First-principles data

Task: estimate the r²SCAN+D4 result for hexagonal boron nitride(0001).
Answer: ionization energy 6.1 eV

Task: estimate the DFT-r2SCAN result for CaSc3Ge4 in Pmm2.
Answer: mean atomic volume 20 Å³/atom

Q: What does DFT-r2SCAN give for K3La2InO6 in C2/m?
A: The computed energy band gap is 3.5 eV.

Q: What does r²SCAN+rVV10 give for Zr2AlN in P6_3/mmc?
A: The ΔHf is -1.2 eV/atom.

Task: estimate the DFT-r2SCAN result for LiBeN in R-3m.
Answer: ρ 2.35 g/cm³ and atomisation energy per atom 4.36 eV/atom

Task: estimate the r²SCAN+rVV10 result for Ti4CH3(0001) in R-3m (alternative termination).
Answer: γ_surf 1.8 J/m^2

Task: estimate the DFT-r2SCAN result for L12 Pt3Sn(111).
Answer: sulfur adsorption energy E_ads using this trial's XC functional -1.44 eV

Task: estimate the DFT-r2SCAN result for BaLa3Pr2Ni6 in P2_1/m.
Answer: ρ 6.88 g/cm³, energy above the convex hull of competing phases 53 meV per atom and D(EF) 0.72 per eV per atom

Task: estimate the r²SCAN+rVV10 result for Mg4AsCl5 in C2/m.
Answer: ρ 2.68 g/cm³, energy above the convex hull of competing phases 70 meV per atom and atomisation energy per atom 3.49 eV/atom

Task: estimate the r²SCAN+rVV10 result for KH3F4(01-12) in R-3c.
Answer: γ_surf 0.3 J/m^2

Q: What does r²SCAN+rVV10 give for KGeSiH in P3m1?
A: The ΔHf is -0.2 eV/atom.

Q: What does DFT-r2SCAN give for TmCuPb in F-43m (remark: 4f levels left out)?
A: The computed energy band gap is 0.0 eV.